First-principles data

Calculations on DMAS on bare Pt(111) (coverage 0.94 per nm², reacted: split into SiC2H6N (on Pt) and 3 × H (on Pt), 3 Si-H bonds opened) with r2SCAN+rVV10 yield a closest bonding distance of adsorbate Si to surface Pt of 2.25 Å and a closest bonding distance of adsorbate H to surface Pt of 1.84 Å.